Q: What does r2SCAN give for ScHfMn4 (F-43m)?
A: The mean atomic volume is 16.0 Å³/atom.